Calculated properties

The 12 O atoms (those within 4 Å of the defect) at interstitial H (charge -1; as H on metal; nearest metals Zn at 1.6 Å, Zn at 1.8 Å, Ga at 3.1 Å, Ga at 3.2 Å and Zn at 3.3 Å) in amorphous Ga-Zn mixed oxide with a molar Ga-to-Zn ratio of 1:1 was studied in r2SCAN (remark: not checked against measurements; a learned potential made the glass; usually not the lowest form at this charge; without the cell's charged background, about 0.2 eV higher per unit of positive charge), where its mean initial-state O 1s binding-energy shift (relative to the same atoms without the defect) equals 0.00 eV.
Within rev-vdW-DF2, an ordered monolayer of the amine C12H27N (R-NH2 → RNH2*, R = dodecyl) on bare tetragonal SrTiO3(001), SrO-ended (coverage 3.3 molecules nm⁻², 1 per surface cell) (remark: not checked against measurements) is found to have a reaction energy per molecule (from the uncoated surface and the gas, negative if favourable) of -1.65 eV and a reaction energy per area (from the uncoated surface and the gas, negative if favourable) of -5.4 eV/nm².
Within PBE0-D3(BJ)//ωB97X-D3(BJ), the gas-phase complex formed between ZrCl4 and HN(CH3)2 before protolysis releases HCl and leaves Zr(N(CH3)2)Cl3 (S = 0) (remark: not checked against measurements) is found to have an enthalpy at 298 K relative to the separated reactants of -103.2 kJ/mol.
CH3CNC(CH2)CH2/CoSi2(110) with mixed Co/Si termination was studied in rev-vdW-DF2 (remark: the surface itself rearranges), where its shortest bond from adsorbate C to surface Si equals 1.92 Å, its shortest bond from adsorbate C to surface Co equals 2.33 Å, its shortest bond from adsorbate N to surface Co equals 2.09 Å, its longest C-C bond length within the adsorbate equals 1.52 Å and its longest C-N bond length within the adsorbate equals 1.47 Å.
Within r2SCAN+rVV10 with HSE06 band edges, Bi at the Pb position (BiPb) in B1 PbS (best-case growth conditions for incorporation, μ_Bi = 0 eV and μ_Pb = -0.58 eV with the elemental standard states as zero) (remark: not checked against measurements) is found to have a formation energy with Fermi level at valence band top (charge +1) of -0.38 eV and a formation energy with Fermi level in mid gap of 0.02 eV.
An N atom (bonded to 2 C and Hf) of intact adsorbed HfCp(NMe2)3 on pristine Cu2O(111) (θ = 0.81 nm⁻²) was studied in HSE06 ΔSCF on r2SCAN+rVV10 geometries (remark: not checked against measurements; another termination may be more stable; the surface is metastable, as it has a lower form; partly dissociated, with a bond stretched by over 18%), where its core-level N 1s binding-energy shift (relative to N bonded to 2 C and Hf in gaseous HfCp(NMe2)3, a mean over 3 such atoms) equals 0.11 eV.
Within HSE06, the Li-Sc pair (LiAl–ScAl) in wurtzite AlN (P63mc, #186) (charge 0, spin 1, about Cs symmetry, nucleus: N with 4 Al at 1.88 to 1.90 Å, 2.92 Å from the atom with the most spin, mean of 2 alike) is found to have an isotropic ¹⁴N hyperfine coupling a of 1.34 MHz, an axial ¹⁴N hyperfine coupling b (A∥ = a + 2b) of 1.14 MHz, a quadrupole coupling eQVzz/h of ¹⁴N of 0.10 MHz, a net spin on the atom (in its Voronoi cell) of 0.038 electrons, a net s spin on the atom (in its PAW sphere) of 0.002 electrons and a net p spin on the atom (in its PAW sphere) of 0.029 electrons.
Within ωB97M-V/C-PCM//B3LYP-D4, the splitting of the germanium model compound Ge(GeH3)(OH)2-GeH3 at the Ge-Ge bond by the HF2⁻ anion in water (plus 6 explicit H2O, etchant conc. 1 M, proceeding associatively) (remark: this method missed its lab check; ωB97M-V's barriers for Ge and SiGe are far above those from measured etch rates) is found to have a Gibbs energy barrier at 25 °C (largest rise from the reactants or any minimum reached first) of 121.1 kJ/mol and a log10 of the Eyring rate per bond in s⁻¹ (25 °C, 1 mol/L of etchant) of -8.4.
Within binary-encounter-Bethe (BEB) theory on G0W0 levels//ωB97X-D3(BJ), gaseous iPrOH (name: isopropanol) (remark: not checked against measurements) is found to have an electron-impact ionization rate coefficient (Maxwellian electrons, kT = 2 eV) of 1.3e-16 m³/s, an electron-impact ionization rate coefficient (Maxwellian electrons, kT = 3 eV) of 1.4e-15 m³/s, an electron-impact ionization rate coefficient (Maxwellian electrons, kT = 5 eV) of 1.1e-14 m³/s and an electron-impact ionization rate coefficient (Maxwellian electrons, kT = 10 eV) of 6.5e-14 m³/s.
Within r2SCAN ΔSCF, the nearest metal to an H on metal at an O vacancy holding two H (charge 0) in amorphous Ga-Zn oxide (Ga:Zn = 1:2) (remark: not checked against measurements; a learned potential made the glass; some sites include a lasting rearrangement of the glass) is found to have a core-level Ga 2p binding-energy shift (relative to its element's mean in the defect-free film, mean over 7 sites where that is Ga) of 0.03 eV, a core-level Ga 2p binding-energy shift (relative to its element's mean in the defect-free film, lowest of 7 sites where that is Ga) of -0.23 eV, a core-level Ga 2p binding-energy shift (relative to its element's mean in the defect-free film, highest of 7 sites where that is Ga) of 0.54 eV, a scatter (1σ) of the core-level Ga 2p binding-energy shift (over 7 sites where that is Ga) of 0.25 eV, a core-level Zn 2p binding-energy shift (relative to its element's mean in the defect-free film, mean over 7 sites where that is Zn) of 0.18 eV and a core-level Zn 2p binding-energy shift (relative to its element's mean in the defect-free film, lowest of 7 sites where that is Zn) of -0.38 eV.
Within r2SCAN-D4//ωB97X-D3(BJ), ScCl3 + SiF4 → ScCl2F + SiClF3 (gas-phase ligand exchange) (remark: not checked against measurements) is found to have a reaction enthalpy at 298 K of 35.4 kJ/mol.
Within RPBE, Ni at the Σ3 (111)[1-10] symmetric tilt grain boundary in fcc Al (one solute atom per 0.83 nm²) (remark: the same calculation in r2SCAN missed its lab check; may depend on the cell's size) is found to have a segregation energy from a substitutional site in bulk Al (negative if bound) (most stable site) of 0.00 eV.